Simulation summary

crystal & theory & remark & result \\
\hline
As adsorbed on free-standing single-layer 2H-WS$_2$ & rev-vdW-DF2 & - & favoured charge state q for E$_F$ in the middle of the gap 0.00 e \\
substitutional Nb on the Pt site in freestanding 1T-PtS$_2$ monolayer & HSE & a charge is only barely stable & favoured charge state q for E$_F$ in the middle of the gap 0.00 e; most positive stable charge state 1 e; stable charge state, min. -1 e \\
Zr_Se in free-standing monolayer 2H-WSe$_2$ & dielectric-dependent range-separated hybrid r2SCAN & a charge is only barely stable & favoured charge state q for E$_F$ in the middle of the gap 0.00 e; most positive stable charge state 1 e; stable charge state, min. -1 e \\
Cs adsorbed on free-standing single-layer 2H-MoS$_2$ & dielectric-dependent range-separated hybrid r2SCAN & a further charge may be stable & favoured charge state q for E$_F$ in the middle of the gap 1 e; most positive stable charge state 1 e; stable charge state, min. 0.00 e \\
Cl on N's site beside Cl on N's site in free-standing monolayer h-BN & r2SCAN+rVV10 & - & favoured charge state q for E$_F$ in the middle of the gap 0.00 e \\
Al on Sn's site in free-standing monolayer SnO & dielectric-dependent range-separated hybrid r2SCAN & - & favoured charge state q for E$_F$ in the middle of the gap 1 e; most positive stable charge state 1 e; stable charge state, min. -1 e \\